DFT results

amorphous 48.6Al2O3-34.9La2O3-16.5ZrO2 (mol%); r²SCAN+rVV10 (remark: a learned potential made the glass; this method failed its lab check; its conductivities tend to be low); thermal conductivity at 600 K from Allen-Feldman theory 0.982 W/m-K
amorphous 72.7ZnO-20.3GeO2-7In2O3 (mol%); r²SCAN+rVV10 (remark: a learned potential made the glass; this method failed its lab check; its conductivities tend to be low); thermal conductivity at 600 K from Allen-Feldman theory 0.777 W/m-K
amorphous Al63Hf16Zr16Si5 oxide; r²SCAN+rVV10 (remark: a learned potential made the glass; this method failed its lab check; its conductivities tend to be low); thermal conductivity at 600 K from Allen-Feldman theory 1.29 W/m-K
amorphous In60Sn30Zn10 oxide; r²SCAN+rVV10 (remark: a learned potential made the glass; this method failed its lab check; its conductivities tend to be low); thermal conductivity at 100 K from Allen-Feldman theory 0.454 W/m-K; thermal conductivity at 150 K from Allen-Feldman theory 0.596 W/m-K; thermal conductivity at 200 K from Allen-Feldman theory 0.695 W/m-K; thermal conductivity at 250 K from Allen-Feldman theory 0.762 W/m-K; thermal conductivity at 400 K from Allen-Feldman theory 0.865 W/m-K; thermal conductivity at 500 K from Allen-Feldman theory 0.896 W/m-K
a-Sn15Se85; r²SCAN+rVV10 (remark: a learned potential made the glass; this method failed its lab check; its conductivities tend to be low); thermal conductivity at 600 K from Allen-Feldman theory 0.129 W/m-K
amorphous Al53La47 oxide; r²SCAN+rVV10 (remark: a learned potential made the glass; this method failed its lab check; its conductivities tend to be low); thermal conductivity at 600 K from Allen-Feldman theory 0.909 W/m-K
amorphous Ta56Nb30Ge14 oxide; r²SCAN+rVV10 (remark: a learned potential made the glass; this method failed its lab check; its conductivities tend to be low); thermal conductivity at 600 K from Allen-Feldman theory 0.830 W/m-K
amorphous Si72Ca28 oxynitride with 17% N; r²SCAN+rVV10 (remark: a learned potential made the glass; this method failed its lab check; its conductivities tend to be low); thermal conductivity at 100 K from Allen-Feldman theory 0.458 W/m-K; thermal conductivity at 150 K from Allen-Feldman theory 0.635 W/m-K; thermal conductivity at 200 K from Allen-Feldman theory 0.755 W/m-K; thermal conductivity at 250 K from Allen-Feldman theory 0.840 W/m-K; thermal conductivity at 400 K from Allen-Feldman theory 0.988 W/m-K; thermal conductivity at 500 K from Allen-Feldman theory 1.04 W/m-K
amorphous 74.2SiO2-16.5CaO-3.1P2O5-6.2TiO2 (mol%); r²SCAN+rVV10 (remark: a learned potential made the glass; this method failed its lab check; its conductivities tend to be low); thermal conductivity at 600 K from Allen-Feldman theory 0.989 W/m-K
amorphous 33.3Bi2O3-66.7PbO (mol%); r²SCAN+rVV10 (remark: a learned potential made the glass; the cells have voids; this method failed its lab check; its conductivities tend to be low); thermal conductivity at 600 K from Allen-Feldman theory 0.385 W/m-K
amorphous 67.5HfO2-18.3Al2O3-7.1SiO2-7.1TiO2 (mol%); r²SCAN+rVV10 (remark: a learned potential made the glass; this method failed its lab check; its conductivities tend to be low); thermal conductivity at 600 K from Allen-Feldman theory 1.04 W/m-K
a-Si57N13H30 (density 2.088 g/cm³); r²SCAN+rVV10 (remark: a learned potential made the glass; this method failed its lab check; its conductivities tend to be low); thermal conductivity at 100 K from Allen-Feldman theory 0.326 W/m-K; thermal conductivity at 150 K from Allen-Feldman theory 0.426 W/m-K; thermal conductivity at 200 K from Allen-Feldman theory 0.487 W/m-K; thermal conductivity at 250 K from Allen-Feldman theory 0.525 W/m-K; thermal conductivity at 400 K from Allen-Feldman theory 0.582 W/m-K; thermal conductivity at 500 K from Allen-Feldman theory 0.599 W/m-K
a-Si0.4Al0.31Hf0.29O0.738N0.738; r²SCAN+rVV10 (remark: a learned potential made the glass; this method failed its lab check; its conductivities tend to be low); thermal conductivity at 600 K from Allen-Feldman theory 1.06 W/m-K
amorphous 58.8Y2O3-9.2Al2O3-16.8ZrO2-15.1HfO2 (mol%); r²SCAN+rVV10 (remark: a learned potential made the glass; this method failed its lab check; its conductivities tend to be low); thermal conductivity at 600 K from Allen-Feldman theory 1.02 W/m-K
a-As44Ge16P7Se33; r²SCAN+rVV10 (remark: a learned potential made the glass; this method failed its lab check; its conductivities tend to be low); thermal conductivity at 600 K from Allen-Feldman theory 0.165 W/m-K
amorphous In6Se67S27; r²SCAN+rVV10 (remark: a learned potential made the glass; this method failed its lab check; its conductivities tend to be low); thermal conductivity at 100 K from Allen-Feldman theory 0.122 W/m-K; thermal conductivity at 150 K from Allen-Feldman theory 0.127 W/m-K; thermal conductivity at 200 K from Allen-Feldman theory 0.129 W/m-K; thermal conductivity at 250 K from Allen-Feldman theory 0.130 W/m-K; thermal conductivity at 400 K from Allen-Feldman theory 0.131 W/m-K; thermal conductivity at 500 K from Allen-Feldman theory 0.131 W/m-K
amorphous 84.7HfO2-5.8Y2O3-9.5MgO (mol%); r²SCAN+rVV10 (remark: a learned potential made the glass; this method failed its lab check; its conductivities tend to be low); thermal conductivity at 600 K from Allen-Feldman theory 0.968 W/m-K
amorphous Si86Zn14 oxide; r²SCAN+rVV10 (remark: a learned potential made the glass; this method failed its lab check; its conductivities tend to be low); thermal conductivity at 600 K from Allen-Feldman theory 1.05 W/m-K
a-Ge26Se52Te22; r²SCAN+rVV10 (remark: a learned potential made the glass; this method failed its lab check; its conductivities tend to be low); thermal conductivity at 600 K from Allen-Feldman theory 0.127 W/m-K
amorphous 61.3Ta2O5-22.6TiO2-16.1SiO2 (mol%); r²SCAN+rVV10 (remark: a learned potential made the glass; this method failed its lab check; its conductivities tend to be low); thermal conductivity at 600 K from Allen-Feldman theory 0.823 W/m-K
amorphous 88HfO2-12SiO2 (mol%); r²SCAN+rVV10 (remark: a learned potential made the glass; this method failed its lab check; its conductivities tend to be low); thermal conductivity at 100 K from Allen-Feldman theory 0.392 W/m-K; thermal conductivity at 150 K from Allen-Feldman theory 0.541 W/m-K; thermal conductivity at 200 K from Allen-Feldman theory 0.657 W/m-K; thermal conductivity at 250 K from Allen-Feldman theory 0.742 W/m-K; thermal conductivity at 400 K from Allen-Feldman theory 0.882 W/m-K; thermal conductivity at 500 K from Allen-Feldman theory 0.926 W/m-K
amorphous 87.6SiO2-6.7P2O5-5.6La2O3 (mol%); r²SCAN+rVV10 (remark: a learned potential made the glass; this method failed its lab check; its conductivities tend to be low); thermal conductivity at 100 K from Allen-Feldman theory 0.381 W/m-K; thermal conductivity at 150 K from Allen-Feldman theory 0.520 W/m-K; thermal conductivity at 200 K from Allen-Feldman theory 0.619 W/m-K; thermal conductivity at 250 K from Allen-Feldman theory 0.691 W/m-K; thermal conductivity at 400 K from Allen-Feldman theory 0.825 W/m-K; thermal conductivity at 500 K from Allen-Feldman theory 0.875 W/m-K
amorphous 69.1SnO2-21.2Al2O3-9.7ZnO (mol%); r²SCAN+rVV10 (remark: a learned potential made the glass; this method failed its lab check; its conductivities tend to be low); thermal conductivity at 600 K from Allen-Feldman theory 1.03 W/m-K
amorphous Si60H19N11C10 at 2.290 g/cm³; r²SCAN+rVV10 (remark: a learned potential made the glass; the alloy has partly unmixed; this method failed its lab check; its conductivities tend to be low); thermal conductivity at 100 K from Allen-Feldman theory 0.376 W/m-K; thermal conductivity at 150 K from Allen-Feldman theory 0.510 W/m-K; thermal conductivity at 200 K from Allen-Feldman theory 0.591 W/m-K; thermal conductivity at 250 K from Allen-Feldman theory 0.641 W/m-K; thermal conductivity at 400 K from Allen-Feldman theory 0.711 W/m-K; thermal conductivity at 500 K from Allen-Feldman theory 0.730 W/m-K